DFT results

Calculations on trichloro(cyclopentadienyl)hafnium adsorbed on a full inhibitor layer of acetylacetone (enol) (bound by Hacac + OH* → C5H7O2* + H2O; 3.3 per nm²), less one molecule per cell, on OH-terminated amorphous HfO2 (6.7 OH nm⁻²) (cell footprint 1.19 nm², gas pressure set to 10 Pa) with transition-state theory on HSE06-D3(BJ)//r²SCAN+rVV10 (remark: not checked against measurements; one patch of a glass that a learned potential made; with estimated vibrations) yield a log10 θeq of the intact molecule at 250 °C, neglecting reactions of -8.5.